Calculated properties

| compound | symmetry | system | method | result |
|---|---|---|---|---|
| Pu | I4/mmm | - | AM05 | density of states within about 0.4 eV of the Fermi level 2.931 states/eV per atom; largest spin moment on one atom 3.968 μB |
| Sn9Si7 | P3m1 | -0.75% biaxial strain in the (0001) plane | DFT-PBEsol | density of states within about 0.4 eV of the Fermi level 0.191 states/eV per atom; energy relative to the unstrained cell 1.094 meV/atom; mean in-plane stress, positive in tension -0.860 GPa |
| Hf3NbO8 | Cmmm | - | MGGAC | density of states within about 0.4 eV of the Fermi level 0.409 states/eV per atom |
| Ta8Ru3Mg | P4/mmm | - | DFT-PBEsol | density of states within about 0.4 eV of the Fermi level 0.825 states/eV per atom |
| Co6AlGaSi4 | P6/mmm | - | DFT-r2SCAN | density of states within about 0.4 eV of the Fermi level 0.589 states/eV per atom; largest spin moment on one atom 0.505 μB |
| V12Sn2SiGe | Fm-3 | using the V12Mo2SiGe cell parameters | DFT-r2SCAN | density of states within about 0.4 eV of the Fermi level 1.137 states/eV per atom |
| ZrTa5B6 | C2/m | -2% (001) biaxial strain | DFT-PBEsol | density of states within about 0.4 eV of the Fermi level 0.205 states/eV per atom; energy relative to the unstrained cell 15.53 meV/atom; mean in-plane stress, positive in tension -10.49 GPa |
| TiV2AlC2 | P6_3/mmc | - | DFT-HSE06 | density of states within about 0.4 eV of the Fermi level 0.289 states/eV per atom; shear modulus (Hill average) 155.6 GPa; Young's modulus (Hill average) 375.0 GPa; elastic constant C11 420.5 GPa; elastic constant C12 104.4 GPa; elastic constant C13 121.4 GPa |
| Fe4Co8In3Ga | Pm-3m | - | r2SCAN-L | density of states within about 0.4 eV of the Fermi level 0.465 states/eV per atom; spin polarisation near the Fermi level -8.55 %; largest spin moment on one atom 2.899 μB |
| Ba2SrY3Ag3Sn3 | Imm2 | -1% biaxial strain in the (100) plane | DFT-HSE06 | density of states within about 0.4 eV of the Fermi level 0.439 states/eV per atom; energy relative to the unstrained cell 1.387 meV/atom; mean in-plane stress, positive in tension -0.732 GPa |
| Nb8CuNi3 | C2/m | - | HISS+SOC | density of states within about 0.4 eV of the Fermi level 0.561 states/eV per atom |
| ScCu7O12 | Im-3 | +3% biaxial strain in the (110) plane | optPBE-vdW | density of states within about 0.4 eV of the Fermi level 0.450 states/eV per atom |
| GaAl2N2As | P3m1 | - | AM05 | density of states within about 0.4 eV of the Fermi level 0.131 states/eV per atom |
| Cs2CrClBr5 | I4mm | moments aligned ferromagnetically | r2SCAN+SOC | density of states within about 0.4 eV of the Fermi level 1.042 states/eV per atom; largest spin moment on one atom 2.754 μB; largest orbital moment on one atom, in size 0.019 μB |
| C10H8Br2F2Sb2Ni | P-1 | - | DFT (LDA) | density of states within about 0.4 eV of the Fermi level 0.206 states/eV per atom; largest spin moment on one atom 0.000 μB |
| HfZrTi2Te8 | P2/m | - | rev-vdW-DF2 | density of states within about 0.4 eV of the Fermi level 0.445 states/eV per atom |